Simulation summary

a collision-limit estimate on r2SCAN-D4//PBE0-D3(BJ) predicts that the gas-phase reaction V(NtBu)Br3 → V(NtBu)Br2 + Br (remark: not checked against measurements) has a log10 of the upper-bound first-order rate constant (s⁻¹) in the high-pressure limit at 200 °C of -15.7, a log10 of the upper-bound first-order rate constant (s⁻¹) in the high-pressure limit at 300 °C of -9.7 and a log10 of the upper-bound first-order rate constant (s⁻¹) in the high-pressure limit at 400 °C of -5.6.
PBEsol on HSE06 geometries gives Zn on Si's site next to interstitial H in diamond cubic Si (space group Fd-3m) (charge 0, spin 1/2, about C1 symmetry, nucleus: Si with 4 Si at 2.35 to 2.36 Å, 3.76 Å from the atom with the most spin) (remark: probably depends on the cell's size; the isotropic part lacks core polarization) a Fermi-contact hyperfine coupling a for silicon-29 of -5.90 MHz and an anisotropic ²⁹Si hyperfine constant b (A∥ = a + 2b) of -2.92 MHz.
LAK on r2SCAN geometries predicts that an O atom (bonded to 3 In and 1 Ga; 3.60 Å from the defect) at an O vacancy (charge +2; the missing O was bonded to 4 In; nearest metals In at 2.3 Å, In at 2.3 Å, In at 2.5 Å, In at 2.6 Å and Ga at 3.7 Å) in amorphous mixed oxide of indium, gallium and zinc in the atomic proportions 4:1:1 (remark: such values missed their lab check; a learned potential made the glass) has a ¹⁷O NMR quadrupolar coupling parameter C_Q of 2.87 MHz.
RPBE//r2SCAN+rVV10 gives the reaction SiHCl3(g) → SiHCl2* + Cl* (dissociative adsorption) at two neighbouring atoms of a step's edge (bare Si and bare Si) on otherwise H-covered 4H-SiC(000-1) with bilayer steps (2.62 nm² cell) (remark: not checked against measurements; a structure isn't fully relaxed; its electronic state is in doubt) a reactant adsorption energy (negative if bound) of 0.16 eV and an overall reaction energy, from the separated reactants to the product of -1.95 eV.
r2SCAN+rVV10 predicts that a freestanding (11-20)-oriented film of wurtzite AlN (P63mc, 10 cation layers thick) (+2% in-plane biaxial strain, unpassivated) (remark: not checked against measurements; the k-mesh can miss a band edge) has a mean IE of the two faces of 5.99 eV, an electron affinity referenced to the mean vacuum level of the two surfaces of 2.45 eV and a calculated bandgap (counting any surface states) of 3.5 eV.
harmonic transition-state theory on rev-vdW-DF2 gives surface decomposition of COH* to CO* + H* on the Si termination of NiSi2(111) (remark: this method missed its lab check on barriers) a decadic logarithm of the forward rate coefficient in s⁻¹ at 200 °C of 8.9, a decadic logarithm of the forward rate coefficient in s⁻¹ at 300 °C of 9.6, a decadic logarithm of the forward rate coefficient in s⁻¹ at 400 °C of 10.1 and a common logarithm of the rate constant of the back reaction in s⁻¹ per site, at 300 °C and unit coverages of 1.8.
RPBE on rescaled PBEsol geometries predicts that the solute element W at the (111)-oriented free surface of copper (Cu) (space group Fm-3m, No. 225) ((332) vicinal, no reconstruction, step B (close-packed, triangular microfacet), 11.7 Å terraces, W_ad on the terrace, 1 W/7.6 Å of step) has a local magnetic moment on W of 2.6 μ_B.
PBE0-D3(BJ)/SMD//B3LYP-D4 with no outer waters predicts that the aqueous complexation of [Cu(H2O)6]²⁺ by C3H4N2 yielding [Cu(C3H4N2)(H2O)4]²⁺ + 2 H2O (ligand, in any protonation state: imidazole) (remark: the same calculation in ωB97M-V/SMD missed its lab check; the method's mean absolute error on like measurements is 8.8 log units) has a log10 of the stability constant at 25 °C of 6.9.
RPBE on rescaled rev-vdW-DF2 geometries predicts that one Ge solute atom at a top-plane substitutional site of the Ir(211) stepped surface (remark: the same calculation in rev-vdW-DF2 missed its lab check on pure metals) has a substitution energy of Ge for Ir relative to bulk Ge and bulk Ir of -1.71 eV and a ΔE_seg (this site minus the equivalent site at 4.6 Å depth) of -2.30 eV.
HSE06-D3(BJ)//r2SCAN+rVV10 predicts that the reaction La* + F* + HBr(g) → LaBr* + HF(g) at a top La atom (originally bonded to 9 F) on (0001)-oriented LaF3 surface (1.33 nm² supercell) (remark: not checked against measurements) has a ΔE_uptake of the ligand of -0.42 eV.
rev-vdW-DF2 predicts that the SiHCl2/Ru(0001) adsorption system has a minimum bond length from adsorbed-species chlorine to surface ruthenium of 2.52 Å, a minimum bond length from adsorbed-species silicon to surface ruthenium of 2.33 Å, a minimum bond length from adsorbed-species hydrogen to surface ruthenium of 1.68 Å, a largest Cl-Si bond length inside the adsorbate of 2.21 Å and an adsorbate Si–H bond length of 1.90 Å.
HSE06 ΔSCF on r2SCAN+rVV10 geometries predicts that a C atom (bonded to H and 3 F) of intact adsorbed CHF3 on am-Al2O3 with a surface F concentration of 7.2 at./nm² (0.90 nm⁻² coverage) (remark: not checked against measurements; one small patch, and a learned potential made the glass; the surface is metastable, as it has a lower form; less sure, as electrons probably drifted into a level that the hole pulls down) has a C 1s XPS peak shift on the binding-energy scale (zero at C bonded to H and 3 F in gas-phase CHF3) of 0.32 eV.
r2SCAN gives Ag migration by the interstitial mechanism in TiC (space group Fm-3m) a QTAIM (Bader) net atomic charge of Ag at the saddle point of 0.03 e, an Ag magnetic moment at the saddle point of 0.0 μ_B, a relaxation volume at the saddle point of 26.5 Å^3, a d_min(Ag-C) at the TS of 1.93 Å and a d_min(Ag-Ti) at the TS of 2.23 Å.
r2SCAN gives IrAl (CsCl prototype), Σ3 (112)[1-10] symmetric tilt grain boundary, Cu on Ir site (areal solute density 1/0.88 nm⁻²) (remark: not checked against measurements) a change in Griffith work of interfacial separation per solute atom (Rice-Wang, negative if embrittling), solute at the energetically preferred site on either fracture surface of -0.41 eV, a segregation-induced change in ideal work of fracture per unit area, solute at its most stable site on either fracture surface of -0.07 J m⁻² and a FS segregation energy of the solute from a substitutional site in bulk IrAl, minimum-energy site on either fracture surface (negative = bound) of -0.95 eV.
scalar-relativistic ωB97M-V gives the N–Ag pair (neutral atoms, isolated) (lowest-energy electronic solution found, head-on encounter, energy as E_CM) (remark: not checked against measurements) a minimum approach distance at an energy of 1000 eV of 0.4357 Å and a minimum approach distance at an energy of 3000 eV of 0.2813 Å.
RPBE on rescaled r2SCAN geometries predicts that B at a vacancy trap on the W sublattice of tungsten disilicide (WSi2) (space group I4/mmm, No. 139) (B coordination: 4 Si + 3 W) (remark: not checked against measurements) has a vacancy trapping energy of interstitial boron neglecting zero-point energy (positive when trapping is favorable) of 0.81 eV and a B–vacancy binding energy (relative to interstitial B, positive for attraction, with r2SCAN ZPE correction) of 0.81 eV.
r2SCAN-D4//PBE0-D3(BJ) predicts that the gas-phase reaction RuCpEt(CO)2 + H2O → RuCp(OH)(CO)2 + C2H6 (remark: not checked against measurements; the barrier from the reactants' complex may be much higher) has an enthalpy of activation at 298 K (one step, relative to separated reactants) of 184.8 kJ mol⁻¹.
transition-state theory on optB88-vdW//r2SCAN+rVV10 (no better than guessing on published processes) gives the initial uptake of tricarbonyl(cycloheptatriene)molybdenum with no inhibitor on bare molybdenum(110) versus amorphous Ta2O5, OH coverage 4.7 nm⁻² (precursor pressure of 10 Pa) (remark: r2SCAN+rVV10 missed its lab check on sticking probabilities; first steps on ideal surfaces, not a film's selectivity; one patch of a glass that a learned potential made; the limits are for a further step that takes 1 s or no time; the slab has a lower form; this approach missed its lab check on selectivity; uptake on Mo(110) may be too high) a lower bound on log10 of the ratio of uptake rates, Mo(110) to Ta2O5, at 150 °C of 0.0, a lower bound on log10 of the ratio of uptake rates, Mo(110) to Ta2O5, at 250 °C of 4.5, a lower bound on log10 of the ratio of uptake rates, Mo(110) to Ta2O5, at 350 °C of 4.7, an orders of magnitude by which uptake on Mo(110) is faster than on Ta2O5 at 150 °C, upper limit of 7.7, an orders of magnitude by which uptake on Mo(110) is faster than on Ta2O5 at 250 °C, upper limit of 8.2 and an orders of magnitude by which uptake on Mo(110) is faster than on Ta2O5 at 350 °C, upper limit of 7.9.
r2SCAN ΔSCF on r2SCAN+rVV10 geometries gives an N atom (in C2H7N, which has no bond to the surface; bonded to H and 2 C) of reacted Hf(NMe2)4 (split into C6H18HfN3 (on Hf and O) and C2H7N (with H from the slab, with no bond to the surface)) on hydroxylated monoclinic HfO2(-111) surface (2.3 terminal OH/nm², 2.3 bridging OH/nm²) (0.76 nm⁻² coverage) (remark: its lab check passed, but had no case like this; other products may be lower) a N 1s binding energy (referenced to the vacuum level of the adsorbate-free surface, calibrated to one measured line) of 404.12 eV.
HSE06 predicts that a Si dangling bond (backed by three Si) near the interface of HfO2/SiO2 on Si(001) (model 2) (depth 0.6 Å in the Si, lower (001) face against SiO2, interface 4) (remark: one site in one model; this method failed its lab check) has an E_t − E_v (0/-1), Si of 0.83 eV, a (0/-1) charge transition level below the CBM of Si of 0.30 eV, a thermodynamic transition level ε(0/-1) relative to the valence band maximum of amorphous HfO2 of 3.56 eV, a conduction band minimum of amorphous HfO2 minus the (0/-1) charge transition level of 1.99 eV, a thermodynamic transition level ε(0/-1) relative to the valence band maximum of amorphous SiO2 of 4.54 eV and a conduction band minimum of amorphous SiO2 minus the (0/-1) charge transition level of 2.93 eV.
optB88-vdW//rev-vdW-DF2 gives the (210) surface of RuAl (space group Pm-3m) (outer planes as cut: Al/Ru/Al/Ru at depths of 0.0/0.7/1.3/2.0 Å) (remark: not checked against measurements) a workfunction of 4.5 eV.
LAK on r2SCAN geometries gives a Zn atom (bonded to 4 O; 3.12 Å from the defect) at interstitial H (charge +1; as a hydroxyl; nearest metals Zn at 2.5 Å, In at 2.5 Å, In at 2.7 Å, In at 2.7 Å and In at 2.8 Å) in amorphous In-Zn oxide (In:Zn = 1:2) (remark: such values missed their lab check; a learned potential made the glass) a ⁶⁷Zn NMR quadrupolar coupling parameter C_Q of 22.0 MHz.
r2SCAN+rVV10 on r2SCAN geometries predicts that the recoil ejection of H from the surface of rearranged form of α-cristobalite SiO2(101) with NH2 (outermost H atom with 1 H-N bond to the surface, recoil along the outward surface normal, 1.63 nm² cell, 0 K) (remark: not checked against measurements) has a rigid dissociation energy for loss of neutral H (no atoms relaxed) of 5.12 eV.
PBE0-D3(BJ)//ωB97X-D3(BJ) gives gaseous GeF2I2 (name: difluorodiiodogermane) a vertical ionization potential of 9.97 eV.